DFT results

| formula | symmetry | method | polycrystalline shear modulus in the Voigt-Reuss-Hill approximation [GPa] | E_Hill [GPa] | elastic stiffness coefficient c11 [GPa] | elastic stiffness coefficient c12 [GPa] | elastic stiffness coefficient c13 [GPa] | elastic stiffness coefficient c33 [GPa] |
|---|---|---|---|---|---|---|---|---|
| tetragonal Pt2CaSiGe | #107 | SevenNet-l3i5 (machine-learned potential) | 13.10 | 37.58 | 129.4 | 57.31 | 89.29 | 147.4 |